DFT results

GaNbWS5 (P63mc); r2SCAN+rVV10; enthalpy of formation -0.79 eV atom⁻¹
orthorhombic Al<sub>4</sub>GeC<sub>2</sub> (Pnma, #62); r2SCAN; enthalpy of formation 0.02 eV atom⁻¹
orthorhombic ScSBr (Pmmn, #59); r2SCAN+rVV10; enthalpy of formation -2.11 eV atom⁻¹
tetragonal Cr<sub>3</sub>Co<sub>7</sub>Ga<sub>6</sub> (P4/mmm, #123); r2SCAN; enthalpy of formation -0.10 eV atom⁻¹
orthorhombic Y<sub>2</sub>MoO<sub>7</sub> (Immm, #71); r2SCAN+rVV10; enthalpy of formation -2.60 eV atom⁻¹
tetragonal ScTiOsO<sub>6</sub> (P4<sub>2</sub>nm, #102); r2SCAN+U; enthalpy of formation -2.65 eV atom⁻¹
trigonal MnSc<sub>2</sub>HfSe<sub>6</sub> (P31c, #159); r2SCAN+rVV10; enthalpy of formation -1.63 eV atom⁻¹
SnSe7 (I4/mmm); r2SCAN+rVV10; enthalpy of formation 0.08 eV atom⁻¹
Mg2O(CN2) (P4/mmm); r2SCAN+rVV10; enthalpy of formation -1.32 eV atom⁻¹
monoclinic CoAu<sub>2</sub>Mo<sub>2</sub>Te<sub>5</sub> (P2<sub>1</sub>/m, #11); r2SCAN+rVV10; enthalpy of formation -0.04 eV atom⁻¹
monoclinic KNiP<sub>2</sub>O<sub>7</sub> (P2<sub>1</sub>/c, #14); r2SCAN; enthalpy of formation -2.10 eV atom⁻¹
NiW2O6 (C2/m); r2SCAN+U; enthalpy of formation -1.92 eV atom⁻¹
monoclinic PbHg<sub>2</sub>Se<sub>2</sub> (C2/m, #12); r2SCAN+rVV10; enthalpy of formation -0.31 eV atom⁻¹
tetragonal VCu (P4/nmm, #129); r2SCAN; enthalpy of formation 0.07 eV atom⁻¹
tetragonal RbMnP (I4/mmm, #139); r2SCAN+rVV10; enthalpy of formation -0.63 eV atom⁻¹
cubic Co<sub>11</sub>Ni<sub>2</sub>Pd<sub>3</sub> (Pm-3m, #221); r2SCAN; enthalpy of formation 0.12 eV atom⁻¹
W3Co2Al (P-1); r2SCAN; enthalpy of formation -0.12 eV atom⁻¹
monoclinic Pb<sub>2</sub>F<sub>3</sub> (P2<sub>1</sub>/m, #11); r2SCAN+rVV10; enthalpy of formation -2.30 eV atom⁻¹
Y2In3N5 (P2/m); r2SCAN; enthalpy of formation -0.69 eV atom⁻¹
monoclinic AuNbSe<sub>4</sub> (C2/m, #12); r2SCAN+rVV10; enthalpy of formation -0.48 eV atom⁻¹
V5Fe4B2 (Cmmm); r2SCAN; enthalpy of formation -0.32 eV atom⁻¹
trigonal InMo<sub>3</sub>N<sub>5</sub> (P3m1, #156); r2SCAN; enthalpy of formation -0.44 eV atom⁻¹
monoclinic Gd<sub>2</sub>MgO<sub>4</sub> (P2<sub>1</sub>/m, #11); r2SCAN; enthalpy of formation -3.44 eV atom⁻¹
tetragonal Nb<sub>3</sub>Pd<sub>4</sub>C<sub>3</sub> (P4/nmm, #129); r2SCAN; enthalpy of formation -0.36 eV atom⁻¹
tetragonal AgPN<sub>2</sub> (I-42d, #122); HSE06; enthalpy of formation -0.10 eV atom⁻¹
TiCoZnSb2 (R3m); r2SCAN+rVV10; enthalpy of formation -0.31 eV atom⁻¹
BiAl2Se5 (P1); r2SCAN+rVV10; enthalpy of formation -0.71 eV atom⁻¹
triclinic In<sub>9</sub>B (P-1, #2); r2SCAN; enthalpy of formation 0.04 eV atom⁻¹
tetragonal KNiO<sub>2</sub> (P4<sub>1</sub>2<sub>1</sub>2, #92); HSE06; enthalpy of formation -1.22 eV atom⁻¹
trigonal SrYMgZr<sub>2</sub>N<sub>5</sub> (P3m1, #156); r2SCAN; enthalpy of formation -1.59 eV atom⁻¹
LiY (Cmcm); r2SCAN; enthalpy of formation 0.04 eV atom⁻¹
cubic FeIr<sub>2</sub>Zn (Fm-3m, #225); r2SCAN; enthalpy of formation -0.24 eV atom⁻¹